Calculated properties

formula  case  method  remark  Bader charge of the reacting Al atom at the transition state [e]  Bader charge of the reacting C atom at the transition state [e]
hydroxylated α-Al2O3(0001), with 15.3 bridging OH per nm²  reaction (O)2AlEt* + H2O → (O)2Al(OH)* + C2H6 (co-reactant's ligand exchange; following O-H* + AlEt3 → O-AlEt2* + C2H6 and then O-H* + O-AlEt2* → (O)2AlEt* + C2H6; the grafted Al is bonded to one Al, two O and one OH of the surface), 1.37 nm² cell  r2SCAN+rVV10  the saddle covers only a later part of the step  2.54  -0.61